Calculations on Mo substituting for Co in HfCoSi in Pnma (1 in 8) with DFT (r2SCAN) yield a lattice constant a of 6.362 Å, a b-axis lattice constant of 3.863 Å, a c lattice constant of 7.116 Å, a mean dopant–neighbour distance over the 4 closest atoms of 2.461 Å and a relative change in volume per atom of 2.525 %.